First-principles data

MoPO₄F [C2/c, monoclinic]
functional: PBEsol
remark: doubtful: differences from other cells or methods may come from unequal k-meshes, smearings or other settings
largest on-site spin moment: 1.044 Bohr magnetons

SrLaCoH6 [F-43m]
functional: HSEsol
remark: doubtful
largest on-site spin moment: 1.417 Bohr magnetons